Fe<sub>3</sub>B<sub>2</sub> [Immm] by r2SCAN meta-GGA -> net moment 1.38 μB per atom
NiRhPt2 [P4/mmm] by r2SCAN meta-GGA -> colour CIELAB (L*) 89, colour CIELAB (a*) 1, colour CIELAB (b*) 1, colour CIELAB (C*) 2
Mg<sub>2</sub>PdBi [P4/mmm] by r2SCAN meta-GGA -> volume 21.1 Å³ per atom
Ba2As3O6Br [P21/m] by HSE06 hybrid DFT -> calculated least direct gap 4.92 eV, calculated band gap with spin-orbit coupling 4.77 eV